First-principles data

At the GW (G0W0@PBE) level, TiSnS4 (space group P3m1) (-2.25% uniaxial strain along [11-20]) shows a calculated smallest direct gap of 1.433 eV.
According to HSE06@PBE, calcite-type SrCO3 (space group R-3c) (+3% uniaxial strain along [1-100], other dimensions held) has a calculated smallest direct gap of 6.553 eV.
According to HSE06@PBE, Li2TaSbO6 (space group R-3) has a calculated smallest direct gap of 5.321 eV.
At the RPBE level, Ru4Ge3Si (space group R3) (remark: doubtful: the gap is so narrow that the bands may be crossed or inverted) shows a calculated smallest direct gap of 0.240 eV.
According to HSEsol, Pb2ZrTiO6 (space group Pmm2) (at 10 GPa) has a calculated smallest direct gap of 3.503 eV.
At the HSE06@PBE level, hexagonal diamond (C) shows a calculated smallest direct gap of 6.261 eV. In the lab, C (diamond, Fd-3m) shows a smallest direct gap of 7.3 eV (Γ25'v to Γ15c).
According to PBE0, HfZrTi2Se8 (space group Pm) (remark: doubtful: the step to a band edge, which was taken from another method's bands, may not hold here) has a calculated smallest direct gap of 1.562 eV.
At the mBJ level, In2Ga3AlN6 (space group Pm) (-0.75% biaxial strain in the (001) plane) shows a calculated smallest direct gap of 1.512 eV.